DFT results

intermetallic LaDyNi4 in F-43m, No. 216, (100) face by RPBE -> adsorption energy of whole N2 in RPBE -0.56 eV
CsCl-type LiMg by DFT (PBEsol) -> net magnetic moment 0.00 μB per atom
Zn2GaSe3Cl in P1 by DFT-LDA -> volume 22.7 Å³ per atom
sodium hexafluoroniobate (NaNbF6) in R-3, No. 148 by r2SCAN meta-GGA -> hole self-trapping energy 2.23 eV, depth of the self-trapped hole's level 4.97 eV
ZrN gate on 1.9 nm HfO2 with a 0.7 nm SiO2 interfacial layer, 3 N in the oxygen plane and 4 Ga in the plane of contact by PBEsol interface line-up with HSE06 oxide band edges -> effective work function 4.91 eV
calcium lutetium oxide CaLu2O4 in Cmcm, No. 63 by r2SCAN meta-GGA -> net magnetic moment 0.00 μB per atom
Si: silicon with 1 B and 3 O added, and 1 Si removed, in charge state −1, structure 70e300 by PBEsol -> energy from the start -0.44 eV
intermetallic WPt in Pmma, No. 51, (001) face by r2SCAN+rVV10 -> surface energy 2.85 J/m²
MgO: MgO with 1 B and 1 N added, and 2 Mg and 1 O removed, in charge state −2, structure 0935db by r2SCAN meta-GGA -> energy from the start -0.94 eV
Ge: the Ge(001) surface with 3 P and 3 H added, structure a2b51d by PBEsol -> energy from the start 0.47 eV
calcium platinum hydride CaPtH4 in C2/c, No. 15 by HSE06 hybrid DFT -> theoretical least direct gap 3.14 eV
C: diamond with 1 B and 1 S added, and 4 C removed, structure 2dc042 by PBEsol -> energy from the start -0.96 eV